BaMgNa<sub>2</sub>O<sub>8</sub>P<sub>2</sub> [No. 147], -0.75% (0001) biaxial strain; PBE; lowest ω<sub>opt</sub>(Γ) (< 0 if imaginary) 82.49 1/cm; ⟨ε<sub>∞</sub>⟩ 2.794; static refractive index n(0) averaged over directions 1.671; refractive index difference n<sub>e</sub> − n<sub>o</sub> -0.005
MgZnHfSiO6 [R3]; MACE-MPA-0 (machine-learned potential); ΔE<sub>f</sub> -2.8 eV/atom